DFT results

zinc and silicon co-doped zinc blende Al₀.₆₇Sc₀.₃₃N, 4.17 at.% Zn and 4.17 at.% Si on the cation sublattice, fully relaxed, single Al₂₈Sc₁₆Si₂Zn₂N₄₈ SQS by r2SCAN+rVV10 -> effective CN of Si 4.0, mean bond length around Si 1.785 angstrom, effective CN of N 3.8, mean bond length around N 1.942 angstrom